Simulation summary

crystal, space group, system, measured, theory, remark, result
PtSn₂S₃Se₃, Cm, "freestanding sheet, 2L", -, HSEsol, -, calculated electronic band gap 1.5 eV
thallium chloride, Cmcm, "substitutional Te impurity at the Cl site (Te(Cl)), 1 out of 12", -, r2SCAN meta-GGA, -, cell length a 4.282 angstrom; b-axis length 12.30 angstrom; unit-cell edge length c 4.747 angstrom; mean dopant-site bond length (CN = 5) 3.283 angstrom; relative variation of the volume per atom 2.092 %
SnIn₂Ag₉, P2/m, "substitutional Li impurity at the Ag site (Li(Ag)) (site 4 of 4), 1 out of 18", -, r2SCAN meta-GGA, -, ΔE_sub -0.7 eV
hexagonal close-packed silver, -, -, -, DFT (PBE), -, density of electronic states g(E) within roughly 0.2 eV on either side of the Fermi level 0.274 states/eV per atom; average band velocity magnitude at E_F 13.64 10⁵ m/s
ordered K₂Zn₀.₅Cd₁.₅O₃, P1, -, -, DFT (PBEsol), -, cell volume per atom 17 Å³ per atom
PtTaS₄, -, freestanding sheet, -, HSE06 hybrid DFT, -, calculated electronic band gap 0.0 eV
CdIn2Se2S2, C2, -, -, rSCAN, doubtful: it includes the strain energy of another functional's geometry, E_f -0.7 eV atom⁻¹
zinc blende Sn₀.₅Si₀.₅, -, -, -, SCAN, -, G_Hill 42.09 GPa; E_Hill 103.7 GPa; Voigt-Reuss-Hill Poisson ratio ν_VRH 0.232; polycrystalline longitudinal sound velocity 5.192 km s⁻¹; shear sound speed (polycrystalline) 3.068 km s⁻¹; θ_D from elastic constants 336.3 K
MnInO₃, P6₃/mmc, "neutral Mn monovacancy (V(Mn)), calculated in a cell of 30 atoms", -, DFT (PBEsol), not the ground state, average outward displacement of the defect's nearest neighbors 0.289 angstrom; largest displacement of a host atom 0.407 angstrom
D019 Co₃Nb, -, -, Co3Nb (phase not stated): formation enthalpy = -0.153 eV/atom (298 K), PET-OMat-S (machine-learned potential), -, E_f -0.2 eV atom⁻¹
layered hexagonal aluminum nitride, -, "substitutional In impurity at the Al site (In(Al)), 1 out of 16", -, DFT-LDA, doubtful: it includes the strain energy of another functional's geometry, ΔE_sub 4.3 eV
B2NP, -, "(11-20) film, about 7 Å thick (on the ordered crystal's own axes), with Sb for the outermost P", -, r2SCAN+D4, -, electron affinity 3.9 eV
BiSb₃Se₃Te₃, Cm, "neutral Sb-on-Se antisite (Sb(Se)) (next to 3 Bi and 3 Sb), calculated in a cell of 30 atoms", -, PBE0, -, calculated largest energy gap near the Fermi level 0.201 eV; calculated electronic gap between occupied and empty levels 0.000 eV
Sn₄Ni₃, C2/m, "(0 0 1) slab, 15.3 Å thick film", -, DFT (PBE), -, nearest-neighbor distance averaged over all atoms 2.586 angstrom; slab thickness between the outermost nuclei 13.37 angstrom; smallest interatomic separation 2.494 angstrom
Sc3InN4, R-3m, "(11-20) surface, 6.4 Å film", -, DFT (PBE), -, calculated lowest direct band-gap energy E_dir 1.093 eV
VTaC₂, P4/mmm, "(1 1 0) slab, 10.9 Å thick film", -, DFT (PBEsol), -, electron work function 3.8 eV